Simulation summary

r²SCAN with semicore states gives amorphous InGaZnO4 of low density (5.53 g/cm³) (defect-free) (remark: such values missed their lab check; a learned potential made the glass) a mean size of the quadrupole coupling C_Q of ⁶⁷Zn (highest of 8 quenched samples) of 27.6 MHz, a scatter (1σ) of the mean size of the quadrupole coupling C_Q of ⁶⁷Zn (over 8 quenched samples) of 1.8 MHz, a mean size of the quadrupole coupling C_Q of ⁷¹Ga (mean over 8 quenched samples) of 17.7 MHz, a mean size of the quadrupole coupling C_Q of ⁷¹Ga (lowest of 8 quenched samples) of 15.8 MHz, a mean size of the quadrupole coupling C_Q of ⁷¹Ga (highest of 8 quenched samples) of 19.1 MHz and a scatter (1σ) of the mean size of the quadrupole coupling C_Q of ⁷¹Ga (over 8 quenched samples) of 1.1 MHz.